DFT results

With r2SCAN+rVV10, we obtain for the reaction SiF4(g) → SiF3* + F* (dissociative adsorption) at the two atoms of one dimer (bare Ge and bare Ge) on Ge(001)-(2×1):H surface, apart from the reacting sites (in-plane supercell area 2.56 nm²) a length of the new Si-Ge bond in the product of 2.35 Å and a length of the new F-Ge bond in the product of 1.76 Å.
With ωB97X-D3(BJ), we obtain for an intermediate of the gas-phase oxidative addition Ru(CH2CHCH2)2 + SiH2Cl2 → Ru(CH2CHCH2)2(SiH2Cl)Cl (singlet, with both the old and the new bonds) a Si-Cl distance (bond that the reaction breaks) of 2.13 Å, a Si-Cl Mayer bond order (bond that the reaction breaks) of 0.92, a Ru-Si distance (bond that the reaction forms) of 2.25 Å, a Ru-Si Mayer bond order (bond that the reaction forms) of 0.75, a Ru-Cl distance (bond that the reaction forms) of 2.71 Å and a Ru-Cl Mayer bond order (bond that the reaction forms) of 0.31.
Calculations on EtSH adsorbed on Si(100)-(2×1), with one Br on each dimer atom (non-dissociative adsorption, θ = 0.85 nm⁻²) with r2SCAN+rVV10 yield a net Bader charge on the adsorbate of 0.00 e and a vacuum level shift on adsorption of -0.05 eV.
Calculations on the complex formed by a vacant oxygen site and a sulfur dopant on an oxygen site in monoclinic gallium oxide (O sites with 3 Ga ligands, mean bond length 1.91 Å, and 3 Ga ligands, mean bond length 1.91 Å, net spin moment 0 μB when the charge is +2 and 1 μB when it is +1, metastable geometry at charge +2) with DFT (r2SCAN) (remark: one charge is never the lowest (negative U); one vibration describes it poorly; the host also self-traps holes; from an extrapolated curve; such barriers missed their lab check, and real ones can be far lower) yield a Marcus capture barrier (hole capture at charge +1) of 0.10 eV.
Calculations on an O atom (bonded to 3 In; 2.93 Å from the defect) at an O vacancy (charge 0; the missing O was bonded to 3 In; nearest metals In at 1.6 Å, In at 2.0 Å, In at 2.4 Å, Zn at 3.1 Å and In at 3.5 Å) in amorphous In-Zn oxide (In:Zn = 2:1) with DFT (r2SCAN) (remark: such values missed their lab check; a learned potential made the glass) yield a quadrupole coupling C_Q of ¹⁷O of -2.93 MHz and a field-gradient asymmetry η of 0.26.
With HSE06 ΔSCF on r2SCAN+rVV10 geometries, we obtain for a C atom (bonded to 2 H, O and C; one of 5 alike) of intact adsorbed Nb(OEt)5 on hydroxylated α-Al2O3(0001), with 15.3 bridging OH per nm² (coverage 0.73 per nm²) (remark: its lab check passed, but had no case like this) a core-level C 1s binding energy (from the vacuum level of the adsorbate-free surface, calibrated to one measured line) of 290.81 eV.
Calculations on ZnTe (F-43m) at a substitutional As doping level of 2.8×10²⁰ cm⁻³ (Te-site dopant fraction x = 1.56%) (without spin-orbit coupling, r2SCAN+rVV10 cell size and shape kept as before doping, periodically spaced neutral dopants) with TASK on r2SCAN geometries (remark: not checked against measurements) yield a number of free holes per dopant of 1.
Calculations on a Ti atom (in C6H18N3Ti; bonded to 3 N, and to 3 Pt of the surface) of the adsorbed product of the step Ti(NMe2)4 → Ti(NMe2)3* + NMe2* on uncovered (111) face of platinum (θ = 0.94 nm⁻²) with RPBE ΔSCF on r2SCAN+rVV10 geometries (remark: its lab check passed, but had no case like this; the program warned about the relaxation's electronic state; its calibration, in a metal, may not carry over; the product may have lower forms; less sure for a transition metal in a compound) yield a core-level Ti 2p3/2 binding energy (from the Fermi level, calibrated to one measured line) of 454.92 eV.